DFT results

Ca3Ag2 (P4/mbm) by GGA-PBE => lowest optical phonon frequency at Γ (imaginary shown as negative) 63.40 cm-1
SrLa2P2Cl2 (Cc), under biaxial strain of +0.5% in the (001) plane by GGA-PBE => calculated bandgap energy 1.15 eV